[DD-PBE0 on HSE06 geometries] monoclinic HfO2 (P2_1/c), Rh-for-Hf substitution (Rh(Hf)), charge +1, spin 1, about C1 symmetry, nucleus: O with 1 Rh at 1.84 Å and 2 Hf at 2.31 to 2.33 Å, 1.84 Å from the atom with the most spin: ¹⁷O hyperfine coupling (Axx + Ayy + Azz)/3 = -16.5 MHz, ¹⁷O anisotropic hfi parameter (A∥ − a)/2 = -21.6 MHz, site spin magnetisation (Voronoi-cell integration) = 0.445 electrons